Calculations on orthorhombic SnNiMn(130) [#63] with r2SCAN meta-GGA yield a work function φ of 4.55 eV.
Calculations on a (221) slab of cubic tantalum monoxide (TaO) [#221] with r2SCAN meta-GGA yield a work function φ of 3.75 eV.
Calculations on tetragonal Ga$_2$InOs(111) [#136] with r²SCAN+rVV10 yield a work function φ of 4.22 eV.
Calculations on tetragonal Au$_2$FeMn$_2$(001) [#139] with r2SCAN meta-GGA yield a work function φ of 4.35 eV.